O vacancy with 2 added H near the a-SiO<sub>2</sub>/a-InGaZnO<sub>4</sub> interface (model 2), 1.8 angstroms inside the SiO<sub>2</sub> (amorphous) from interface 2 by DFT-HSE06 (remark: one site in one model; one charge is only metastable; this method missed its lab check) => transition level above valence band of amorphous InGaZnO4 (+2/+1) 4.36 eV, transition level above valence band of amorphous InGaZnO4 (+2/0) 2.96 eV